Computed values

We ran r2SCAN+rVV10 on the (0001) Ba2YCu2Si2 surface in No. 166 and found that its surface energy is 0.40 J/m2.

When VW in No. 74 is calculated with DFT-r2SCAN, the shear modulus is 75 GPa and the Young's modulus is 205 GPa.

When Sr4Ti3GeO12 in No. 123 is calculated with DFT-r2SCAN, the density is 5.39 g/cm³, the energy above competing phases is 11 meV/atom and the cohesive energy is 6.17 eV/atom.

When Hf2Si2SbTe in No. 129 is calculated with r2SCAN+rVV10, the formation energy is -0.69 eV/atom.

When the (001) MnSn3O8 surface in No. 65 is calculated with r2SCAN+rVV10, the surface energy is 2.07 J/m2.

When the (111) L12 Pt3Sn surface in No. 221 is calculated with DFT-PBEsol, the work function is 5.22 eV.

We ran r2SCAN+rVV10 on Sc2Zr8O19 in P-4m2 and found that its bulk modulus is 212 GPa.

We ran DFT-r2SCAN on Se8O15 in No. 5 and found that its formation energy is -0.65 eV/atom.

When Ti2MnFe2Si in Cmcm is calculated with DFT-r2SCAN, the largest atomic moment is 2.30 μB, the magnetisation is 0.57 T and the size of the spin polarisation at Fermi level is 7 %.

When NaAl7O2N6 in No. 10 is calculated with DFT-r2SCAN, the calculated band gap is 3.65 eV.

When Na3NbO4 in No. 217 is calculated with DFT-r2SCAN, the formation energy is -2.43 eV/atom.

We ran DFT-r2SCAN on the (113) Mn6AlSi surface in No. 123 and found that its surface energy is 1.99 J/m2.

We ran HSE06, as a correction to r2SCAN on the (0001) surface of Cs2Rb6K6Si4Te3F24 in R-3m and found that its ionisation energy by HSE06 at the most stable face is 2.99 eV and its electron affinity by HSE06 is -0.01 eV.

When the (201) LaCoAl surface in No. 12 (without spin polarization) is calculated with DFT-PBEsol, the surface energy is 1.16 J/m2.

We ran r2SCANh on a neutral selenium monovacancy (V_Se) in LiSr3AlSb2Se2 in No. 10 and found that its change of the net moment by a vacancy is 0.00 μB.

We ran DFT-r2SCAN on Zr3Co11B4 in No. 191 and found that its density is 8.03 g/cm³, its energy above competing phases is 93 meV/atom, its cohesive energy is 5.53 eV/atom and its states at Fermi level is 0.81 per eV per atom.